Calculated properties

N dopant at the O site of amorphous In-Ga-O with cation ratio In:Ga = 3:1, 4-fold O site, pre-defect In–O distances 2.13/2.21/2.31/2.64 Å / HSE06 (relaxed in HSE06) (remark: a learned potential made the glass; not checked against measurements, and a related check on crystals missed; one site in one model) / ΔE for filling V_O with ½N₂ (q = 0 → -1, EF = E_CBM, negative if favorable) 0.92 eV / ΔE for filling V_O with ½N₂ (q = +2 → -1, EF = E_CBM, negative if favorable) 2.06 eV
low-density a-InGaZnO₄ (ρ = 4.75 g/cm³), Zn atom (neighbours O at 1.90, 1.94, 2.03 and 2.04 Å; nearest metal In at 2.87 Å; 4.36 Å from the defect) at an O vacancy holding two H (charge +1; as two H on metals; the missing O was bonded to 2 In and 1 Ga; nearest metals Ga at 1.7 Å, In at 2.0 Å, In at 2.4 Å, Ga at 3.3 Å and Zn at 3.9 Å) / HSE06 on r²SCAN geometries (remark: a learned potential made the glass; the structure isn't a minimum in HSE06; the isotropic part lacks core polarization; this form is never the stable one in HSE06) / ⁶⁷Zn isotropic hf coupling 9.8 MHz / ⁶⁷Zn hyperfine coupling Axx (smallest-magnitude principal value) 8.9 MHz / principal value of A(⁶⁷Zn) with the second-largest magnitude 9.0 MHz / largest-magnitude principal value of the ⁶⁷Zn hyperfine tensor 11.4 MHz
4H-silicon carbide, Be_C, at a cubic (k) C lattice site, total spin moment 1 μB in the -1 charge state and 0 μB in the -2 charge state / HSE06 + one-dimensional multiphonon theory (remark: the same atoms are lower as another defect; from an extrapolated curve; other routes probably dominate; such values missed their lab check badly, and real capture can be far faster) / direct multiphonon hole capture cross-section at 300 K, charge state -2 1.8e-23 cm² / direct multiphonon hole capture cross-section at 150 K, charge state -2 1.1e-23 cm² / direct multiphonon hole capture cross-section at 450 K, charge state -2 7e-23 cm² / direct multiphonon hole capture coefficient at 300 K for the defect in charge state -2 1.6e-16 cm³/s / thermal activation energy of σp near 300 K, hole capture by the defect in charge state -2 0.06 eV
an isolated pair of neutral Sc and Ni atoms, lowest electronic state found / scalar-relativistic r²SCAN / HOMO energy at 0.5 Å -4.51 eV / HOMO energy at 0.6 Å -3.02 eV / HOMO energy at 0.7 Å -2.78 eV / HOMO energy at 0.8 Å -2.82 eV / HOMO energy at 0.9 Å -2.92 eV / HOMO energy at 1 Å -2.99 eV
anatase TiO2 with 1 Ca for Ti and 1 O vacancy in 16 formula units, lowest arrangement found, stress-free, space group Pm, the ideal anatase cell's axes a ≤ b / r²SCAN+rVV10 (remark: not checked against measurements; functionals give different space groups; the cell is polar, so this may be a frozen ferroelectric's response; includes local shifts around the defects) / ionic contribution to the polarization based on formal charges 1.9 μC/cm²
Cu(N₂H₄)(H₂O)₂⁺ (aq), T-shaped, singlet, ligand bound by 1 amine N; ligand, in any protonation state: hydrazine / ωB97M-V/SMD//B3LYP-D4 with no outer waters / highest occupied molecular orbital (HOMO) energy -9.005 eV / LUMO eigenvalue (state may have diffuse character) 0.537 eV / continuum solvation free energy ΔG_solv -278.6 kJ mol⁻¹ / total dipole moment (COM origin) 3.74 D
zinc-blende GeSi [F-43m], Bi on Ge's site, ordered model, charge +1 / r²SCAN / off-centre shift of bismuth relative to the lattice site 0.01 angstrom
amorphous Ga-Zn-O with Ga:Zn = 1:1, 36 Zn atoms, quenched sample no. 1, free of defects / r²SCAN with semicore states (remark: such values missed their lab check; a learned potential made the glass) / mean absolute ⁶⁷Zn NQCC (C_Q) over all Zn nuclei 20.7 MHz / magnitude of the ⁶⁷Zn quadrupole coupling constant C_Q averaged over the 29 atoms with 4 O nearest neighbors 21.9 MHz / magnitude of the ⁶⁷Zn quadrupole coupling constant C_Q averaged over the 7 atoms with 5 O nearest neighbors 15.9 MHz
SiCl₂* dissociation into SiCl* + Cl* on ScSi(010) (Sc/Si termination, c < a < b setting) / harmonic transition-state theory on rev-vdW-DF2 (remark: this method missed its lab check on barriers; the program warned about an electronic state; a bond is so stretched that an adsorbate may be little more than its pieces; the barrier may be far too high, as the path may not begin at the reactant's lowest pose; only an estimate, as no saddle converged) / log10 kb (s⁻¹ per site, unit coverages) at 300 °C -3.2
(101) face of α-cristobalite (SiO₂) bearing 4.9 single silanol groups per square nanometer, reaction O-H* + MoO2Cl2 → O-MoO2Cl* + HCl at a full inhibitor layer of (dimethylamino)trimethylsilane (bound by SiMe3(NMe2) + H* → SiC3H9* + C2H7N; 2.5 per nm²), less one molecule per cell,, 10 Pa gas pressure, 1.63 nm² cell / transition-state theory on rev-vdW-DF2//r²SCAN+rVV10 (remark: not checked against measurements; with estimated vibrations) / log10 of the net rate per site in s⁻¹ at 250 °C, ignoring competing reactions -2.7 / log10 of the net rate per site in s⁻¹ at 400 °C, ignoring competing reactions -2.4 / log10 of the net rate per site in s⁻¹ at 550 °C, ignoring competing reactions -2.1
non-polar orthorhombic (Pbcn) HfO2 with Si on 12.5% of the cation sites, with the dopants filling adjacent cation planes in turn, normal to the polar phase's a axis, Hf₂₈Si₄O₆₄ periodic cell, no epitaxial constraint, relaxed lattice / HSE06 on r²SCAN+rVV10 geometries (remark: not checked against measurements) / ΔE_HOMO relative to the polar Pca2_1 phase, aligned at the anions -0.08 eV / CBO with respect to the polar Pca21 phase, aligned at the anions 0.10 eV
CH₃COOH(aq) + Si(CH₃)(OSiH₃)₃(aq) → Si(CH₃)(OSiH₃)₂(OC(O)(CH₃))(aq) + SiH₃(OH)(aq), in pure water, 1 M undissociated molecules, continuum solvation only / r²SCAN-D4/SMD//B3LYP-D4 (remark: checked against only a few measurements) / ΔrG(25 °C) 25.2 kJ mol⁻¹